How well do first-principles methods describe Mg3TeO6 (R-3)?

### Lattice constant c
| source | value | notes |
|---|---|---|
| PBEsol | 10.36 Å | calculated |
| experiment | 10.316 Å | rhombohedral Mg3TeO6 type, X-ray diffraction |
| experiment | 10.315 Å | single crystal, X-ray diffraction |

### Lattice constant a
| source | value | notes |
|---|---|---|
| PBEsol | 8.61 Å | calculated |
| experiment | 8.615 Å | single crystal, X-ray diffraction |
| experiment | 8.597 Å | rhombohedral Mg3TeO6 type, X-ray diffraction |

### Density
| source | value | notes |
|---|---|---|
| HSE06+D3 | 4.61 g/cm³ | calculated |
| PBE | 4.3 g/cm³ | calculated |
| r²SCAN+rVV10 | 4.5 g/cm³ | calculated |
| HSE06 | 4.48 g/cm³ | calculated |
| r2SCAN | 4.47 g/cm³ | calculated |
| r²SCANh | 4.51 g/cm³ | calculated |
| PBEsol | 4.442 g/cm³ | calculated |
| experiment | 4.47 g/cm³ | rhombohedral Mg3TeO6 type, X-ray density |
| experiment | 4.45 g/cm³ | single crystal, X-ray density, X-ray diffraction |

### Debye temperature
| source | value | notes |
|---|---|---|
| r2SCAN | 617 K | calculated |
| experiment | 320 K | - |